Simulation summary

melt-quenched amorphous InGaZnO4 (quench rate 270 K/ps), O atom (neighbours Ga at 1.83 Å (which has 4 O), Ga at 1.86 Å (3 O), Zn at 1.97 Å (4 O); 3.02 Å from the defect) at an O vacancy (charge 0; the missing O was bonded to 1 In, 1 Ga and 1 Zn; nearest metals Zn at 1.3 Å, Ga at 2.0 Å, In at 2.4 Å, Ga at 3.2 Å and Ga at 3.5 Å)
functional: DFT (r2SCAN)
remark: not checked against measurements; a learned potential made the glass; with the core hole its sign may differ
O 1s XPS binding energy shift (initial-state approximation) referenced to the mean of all O sites in the defect-free film: 0.33 eV
defect-induced initial-state shift in the O 1s binding energy of the same atom: 0.59 eV

SiO2 (amorphous), reaction Si-O + H2 → Si-H + H-O of one molecule with one Si-O bond, at the saddle point for breaking a typical 1.63 Å bond between the Si under attack (4 O neighbors) and the leaving O (2 Si neighbors, bond angle 128°)
functional: r2SCAN+rVV10
remark: a learned potential made the glass
atoms-in-molecules (AIM) charge on the Si undergoing attack: 3.20 e
net atomic charge of the leaving O from Bader analysis: -1.53 e
q_Bader(attacking H of the molecule): -0.59 e
Bader effective charge of the H atom that undergoes transfer: 0.54 e